PBEsol gives Sr3Sc4O9 (R-3m, #166) a C33 of 289.0 GPa, a C44 of 39.31 GPa, an ω_max(Γ) of the simulation cell of 766.5 cm^-1, a polycrystalline Poisson's ratio ν (Hill average) of 0.292, a longitudinal sound velocity vl (polycrystalline) of 6.846 km s⁻¹ and a transverse acoustic velocity vT in polycrystalline form of 3.708 km s⁻¹.
PBEsol predicts that potassium chloroplatinite (K2PtCl4) (P4/mmm, #123) has a C33 of 23.90 GPa, a C44 of 7.37 GPa, a polycrystalline Poisson's ratio ν (Hill average) of 0.258, a longitudinal sound velocity vl (polycrystalline) of 2.705 km s⁻¹, a transverse acoustic velocity vT in polycrystalline form of 1.545 km s⁻¹ and a ΘD (elastic) of 167.3 K.
PBEsol gives BaZnAl3 (I-4m2) a C33 of 91.67 GPa, a C44 of 42.60 GPa, a ħω_p (directional average) of 4.600 eV, an in-plane Drude plasma frequency of 4.845 eV, a Drude plasma frequency for light polarized along c of 4.067 eV and a ⟨ρλ⟩ (orientational average) of 17.47 10⁻¹⁶ Ω m².
PBEsol predicts that K2CdSiSe4 (I-42m, #121) has a C33 of 74.99 GPa, a C44 of 8.73 GPa, a polycrystalline Poisson's ratio ν (Hill average) of 0.282, a longitudinal sound velocity vl (polycrystalline) of 3.115 km s⁻¹, a transverse acoustic velocity vT in polycrystalline form of 1.715 km s⁻¹ and a ΘD (elastic) of 191.2 K.
PBEsol gives In4BP5 (I-4m2, #119) a C33 of 122.2 GPa, a C44 of 42.60 GPa, a polycrystalline Poisson's ratio ν (Hill average) of 0.304, a theoretical Vickers hardness (Hv, empirical model) of 5.186 GPa, a longitudinal sound velocity vl (polycrystalline) of 5.106 km s⁻¹ and a transverse acoustic velocity vT in polycrystalline form of 2.709 km s⁻¹.
PBEsol predicts that La2SeSHF (P-6m2, #187) (2/2 SL) has a C33 of 119.0 GPa, a C44 of 52.12 GPa, a polycrystalline Poisson's ratio ν (Hill average) of 0.257, a longitudinal sound velocity vl (polycrystalline) of 5.079 km s⁻¹, a transverse acoustic velocity vT in polycrystalline form of 2.903 km s⁻¹ and a ΘD (elastic) of 360.3 K.
PBEsol gives TiNiSi2 (P4/nmm, #129) a C33 of 213.1 GPa, a C44 of 123.0 GPa, a polycrystalline Poisson's ratio ν (Hill average) of 0.228, a longitudinal sound velocity vl (polycrystalline) of 7.329 km s⁻¹, a transverse acoustic velocity vT in polycrystalline form of 4.353 km s⁻¹ and a ΘD (elastic) of 610.1 K.
PBEsol predicts that TaTiCo6 (P4/mmm, #123) has a C33 of 372.7 GPa, a C44 of 184.7 GPa, a polycrystalline Poisson's ratio ν (Hill average) of 0.272, a longitudinal sound velocity vl (polycrystalline) of 6.419 km s⁻¹, a transverse acoustic velocity vT in polycrystalline form of 3.595 km s⁻¹ and a ΘD (elastic) of 531.4 K.
PBEsol predicts that Ca2Pd3Ga (R-3m, #166) has a C33 of 177.8 GPa, a C44 of 24.25 GPa, a polycrystalline Poisson's ratio ν (Hill average) of 0.324, a longitudinal sound velocity vl (polycrystalline) of 4.613 km s⁻¹, a transverse acoustic velocity vT in polycrystalline form of 2.353 km s⁻¹ and a ΘD (elastic) of 297.8 K.
HSE06 gives CaAuSb (P63mc, #186) a C33 of 33.73 GPa, a C44 of 28.50 GPa, a polycrystalline Poisson's ratio ν (Hill average) of 0.243, a longitudinal sound velocity vl (polycrystalline) of 3.278 km s⁻¹, a transverse acoustic velocity vT in polycrystalline form of 1.910 km s⁻¹ and a ΘD (elastic) of 215.3 K.
PBEsol gives CsAgSiF6 (P312, #149) a C33 of 25.17 GPa, a C44 of 9.57 GPa, a polycrystalline Poisson's ratio ν (Hill average) of 0.372, a longitudinal sound velocity vl (polycrystalline) of 3.028 km s⁻¹, a transverse acoustic velocity vT in polycrystalline form of 1.369 km s⁻¹ and a ΘD (elastic) of 172.5 K.
HSE06 predicts that SrIr3B2 (P6/mmm, #191) has a C33 of 513.9 GPa, a C44 of 137.2 GPa, a polycrystalline Poisson's ratio ν (Hill average) of 0.244, a longitudinal sound velocity vl (polycrystalline) of 5.594 km s⁻¹, a transverse acoustic velocity vT in polycrystalline form of 3.253 km s⁻¹ and a ΘD (elastic) of 450.9 K.
PBEsol gives RhPt2Al4 (R-3m, #166) a C33 of 292.5 GPa, a C44 of 89.07 GPa, a polycrystalline Poisson's ratio ν (Hill average) of 0.279, a longitudinal sound velocity vl (polycrystalline) of 5.584 km s⁻¹, a transverse acoustic velocity vT in polycrystalline form of 3.092 km s⁻¹ and a ΘD (elastic) of 415.8 K.
PBEsol predicts that MgCdSTe (R3m, #160) has a C33 of 72.91 GPa, a C44 of 11.97 GPa, a polycrystalline Poisson's ratio ν (Hill average) of 0.351, a longitudinal sound velocity vl (polycrystalline) of 3.870 km s⁻¹, a transverse acoustic velocity vT in polycrystalline form of 1.853 km s⁻¹ and a ΘD (elastic) of 203.7 K.
rVV10 predicts that Cu2TiBr6 (R-3, #148) has a C33 of 33.58 GPa, a C44 of 5.53 GPa and a polycrystalline Poisson's ratio ν (Hill average) of 0.320.
r²SCAN gives Ba2TlNbO6 (I4/m, #87) a C33 of 226.0 GPa, a C44 of 25.83 GPa, a polycrystalline Poisson's ratio ν (Hill average) of 0.361, a longitudinal sound velocity vl (polycrystalline) of 5.161 km s⁻¹, a transverse acoustic velocity vT in polycrystalline form of 2.408 km s⁻¹ and a ΘD (elastic) of 327.7 K.